When Na2BaGeTe4 in I-42m is calculated with r2SCAN with spin–orbit coupling, the valence-band spin splitting is 5 meV, the spin-splitting parameter α of the valence band is 0.21 eV Å and the spin-orbit-induced spin splitting in the conduction band is 0.00 meV.
When BaTcO4Br in C2/m, monoclinic is calculated with r2SCAN with spin–orbit coupling, the valence-band spin splitting is 0.00 meV, the spin-splitting parameter α of the valence band is 0.00 eV Å, the spin-orbit-induced spin splitting in the conduction band is 0.00 meV and the conduction-band spin-splitting constant α is 0.00 eV Å.
When Rb2PtUO6 in Fm-3m, cubic is calculated with r2SCAN with spin–orbit coupling, the valence-band spin splitting is 0.00 meV, the spin-splitting parameter α of the valence band is 0.00 eV Å, the spin-orbit-induced spin splitting in the conduction band is 0.00 meV and the conduction-band spin-splitting constant α is 0.00 eV Å.
When Ba2V2TeO10 in Pbca, orthorhombic is calculated with r2SCAN with spin–orbit coupling, the valence-band spin splitting is 0.00 meV, the spin-splitting parameter α of the valence band is 0.00 eV Å, the spin-orbit-induced spin splitting in the conduction band is 0.00 meV and the conduction-band spin-splitting constant α is 0.00 eV Å.
We ran r2SCAN with spin–orbit coupling on RbAgSe in P63/mmc, hexagonal and found that its valence-band spin splitting is 0.00 meV, its spin-splitting parameter α of the valence band is 0.00 eV Å, its spin-orbit-induced spin splitting in the conduction band is 0.00 meV and its conduction-band spin-splitting constant α is 0.00 eV Å.
We ran r2SCAN with spin–orbit coupling on takedaite (Ca3(BO3)2) and found that its valence-band spin splitting is 0.00 meV, its spin-splitting parameter α of the valence band is 0.00 eV Å, its spin-orbit-induced spin splitting in the conduction band is 0.00 meV and its conduction-band spin-splitting constant α is 0.00 eV Å.
When Rb2Na2TeS in P4mm, tetragonal is calculated with r2SCAN with spin–orbit coupling, the valence-band spin splitting is 0.00 meV and the spin-orbit-induced spin splitting in the conduction band is 0.00 meV.
We ran r2SCAN with spin–orbit coupling on CsRbHfO3 in C2/c, monoclinic and found that its valence-band spin splitting is 0.00 meV, its spin-splitting parameter α of the valence band is 0.00 eV Å, its spin-orbit-induced spin splitting in the conduction band is 0.00 meV and its conduction-band spin-splitting constant α is 0.00 eV Å.
When SrYAgS3 in P21/m, monoclinic is calculated with r2SCAN with spin–orbit coupling, the valence-band spin splitting is 0.00 meV, the spin-splitting parameter α of the valence band is 0.00 eV Å, the spin-orbit-induced spin splitting in the conduction band is 0.00 meV and the conduction-band spin-splitting constant α is 0.00 eV Å.
We ran r2SCAN with spin–orbit coupling on YScH2Br4 in P-6m2, hexagonal and found that its valence-band spin splitting is 0.00 meV and its spin-orbit-induced spin splitting in the conduction band is 0.00 meV.
We ran r2SCAN with spin–orbit coupling on C7H6ClN3 in P21/c and found that its valence-band spin splitting is 0.00 meV, its spin-splitting parameter α of the valence band is 0.00 eV Å, its spin-orbit-induced spin splitting in the conduction band is 0.00 meV and its conduction-band spin-splitting constant α is 0.00 eV Å.
We ran r2SCAN with spin–orbit coupling on RbNaSn2As2 in P3m1, trigonal and found that its valence-band spin splitting is 48 meV, its spin-orbit-induced spin splitting in the conduction band is 9 meV and its conduction-band spin-splitting constant α is 0.58 eV Å.
When Fr2TlInBr6 in Fm-3m is calculated with r2SCAN with spin–orbit coupling, the valence-band spin splitting is 0.00 meV, the spin-splitting parameter α of the valence band is 0.00 eV Å, the spin-orbit-induced spin splitting in the conduction band is 0.00 meV and the conduction-band spin-splitting constant α is 0.00 eV Å.
We ran r2SCAN with spin–orbit coupling on Cs5Au4Br in Immm, orthorhombic and found that its valence-band spin splitting is 0.00 meV, its spin-splitting parameter α of the valence band is 0.00 eV Å, its spin-orbit-induced spin splitting in the conduction band is 0.00 meV and its conduction-band spin-splitting constant α is 0.00 eV Å.
When ZnC2O4N4H6 in Pc, monoclinic is calculated with r2SCAN with spin–orbit coupling, the valence-band spin splitting is 0.00 meV and the spin-orbit-induced spin splitting in the conduction band is 0.00 meV.
We ran r2SCAN with spin–orbit coupling on SrYAgTe2Se in Cmcm and found that its valence-band spin splitting is 0.00 meV, its spin-splitting parameter α of the valence band is 0.00 eV Å, its spin-orbit-induced spin splitting in the conduction band is 0.00 meV and its conduction-band spin-splitting constant α is 0.00 eV Å.
We ran r2SCAN with spin–orbit coupling on C14H24Si2 in C2/m, monoclinic and found that its valence-band spin splitting is 0.00 meV, its spin-splitting parameter α of the valence band is 0.00 eV Å, its spin-orbit-induced spin splitting in the conduction band is 0.00 meV and its conduction-band spin-splitting constant α is 0.00 eV Å.
We ran r2SCAN with spin–orbit coupling on Mg2C3 in C2/m, monoclinic and found that its valence-band spin splitting is 0.00 meV, its spin-splitting parameter α of the valence band is 0.00 eV Å, its spin-orbit-induced spin splitting in the conduction band is 0.00 meV and its conduction-band spin-splitting constant α is 0.00 eV Å.
When KCa4(BO3)3 in Ama2, orthorhombic is calculated with r2SCAN with spin–orbit coupling, the valence-band spin splitting is 0.00 meV and the spin-orbit-induced spin splitting in the conduction band is 0.00 meV.
We ran r2SCAN with spin–orbit coupling on La7PBr12 in R-3, rhombohedral and found that its valence-band spin splitting is 0.00 meV, its spin-splitting parameter α of the valence band is 0.00 eV Å, its spin-orbit-induced spin splitting in the conduction band is 0.00 meV and its conduction-band spin-splitting constant α is 0.00 eV Å.
We ran r2SCAN with spin–orbit coupling on Tl3LaY2Te6 in C2/m, monoclinic and found that its valence-band spin splitting is 0.00 meV, its spin-splitting parameter α of the valence band is 0.00 eV Å, its spin-orbit-induced spin splitting in the conduction band is 0.00 meV and its conduction-band spin-splitting constant α is 0.00 eV Å.
When Ca3USc2P6 in C2/m, monoclinic is calculated with r2SCAN with spin–orbit coupling, the valence-band spin splitting is 0.00 meV, the spin-splitting parameter α of the valence band is 0.00 eV Å, the spin-orbit-induced spin splitting in the conduction band is 0.00 meV and the conduction-band spin-splitting constant α is 0.00 eV Å.
We ran r2SCAN with spin–orbit coupling on C12H8Ag2N8O6 in C2/c, monoclinic and found that its valence-band spin splitting is 0.00 meV, its spin-splitting parameter α of the valence band is 0.00 eV Å, its spin-orbit-induced spin splitting in the conduction band is 0.00 meV and its conduction-band spin-splitting constant α is 0.00 eV Å.
We ran r2SCAN with spin–orbit coupling on TlMgIO6 in P312 and found that its valence-band spin splitting is 3 meV and its spin-orbit-induced spin splitting in the conduction band is 0.00 meV.
We ran r2SCAN with spin–orbit coupling on Cs4Ag2SbP in Amm2 and found that its valence-band spin splitting is 0.00 meV, its spin-splitting parameter α of the valence band is 0.08 eV Å, its spin-orbit-induced spin splitting in the conduction band is 0.00 meV and its conduction-band spin-splitting constant α is 0.07 eV Å.
We ran r2SCAN with spin–orbit coupling on C3H12N12O3 in P-1, triclinic and found that its valence-band spin splitting is 0.00 meV, its spin-splitting parameter α of the valence band is 0.00 eV Å, its spin-orbit-induced spin splitting in the conduction band is 0.00 meV and its conduction-band spin-splitting constant α is 0.00 eV Å.
We ran r2SCAN with spin–orbit coupling on Ac2AlRhO6 in Fm-3m, cubic and found that its valence-band spin splitting is 0.00 meV, its spin-splitting parameter α of the valence band is 0.00 eV Å, its spin-orbit-induced spin splitting in the conduction band is 0.00 meV and its conduction-band spin-splitting constant α is 0.00 eV Å.
We ran r2SCAN with spin–orbit coupling on PdBr2 in C2/c, monoclinic and found that its valence-band spin splitting is 0.00 meV, its spin-splitting parameter α of the valence band is 0.00 eV Å, its spin-orbit-induced spin splitting in the conduction band is 0.00 meV and its conduction-band spin-splitting constant α is 0.00 eV Å.
We ran r2SCAN with spin–orbit coupling on SrTiF6 in R-3m, rhombohedral and found that its valence-band spin splitting is 0.00 meV, its spin-splitting parameter α of the valence band is 0.00 eV Å, its spin-orbit-induced spin splitting in the conduction band is 0.00 meV and its conduction-band spin-splitting constant α is 0.00 eV Å.
We ran r2SCAN with spin–orbit coupling on C16H10Br2F4N2 in P-1, triclinic and found that its valence-band spin splitting is 0.00 meV, its spin-splitting parameter α of the valence band is 0.00 eV Å, its spin-orbit-induced spin splitting in the conduction band is 0.00 meV and its conduction-band spin-splitting constant α is 0.00 eV Å.
We ran r2SCAN with spin–orbit coupling on CaZnSbF in P4/nmm, tetragonal and found that its valence-band spin splitting is 0.00 meV, its spin-splitting parameter α of the valence band is 0.00 eV Å, its spin-orbit-induced spin splitting in the conduction band is 0.00 meV and its conduction-band spin-splitting constant α is 0.00 eV Å.
We ran r2SCAN with spin–orbit coupling on BiTa3O9 in P21/m, monoclinic and found that its valence-band spin splitting is 0.00 meV, its spin-splitting parameter α of the valence band is 0.00 eV Å, its spin-orbit-induced spin splitting in the conduction band is 0.00 meV and its conduction-band spin-splitting constant α is 0.00 eV Å.